Calculated properties

## SiCl4 adsorbate on the Si-terminated (011) surface of PtSi (axis setting b < a < c) precovered with 17.7 Pt atoms per nm², 1.58 nm² cell
rev-vdW-DF2 results
shortest Cl–Pt bond length between adsorbate and surface: 2.81 Å
longest Cl–Si bond in the adsorbed species: 2.06 Å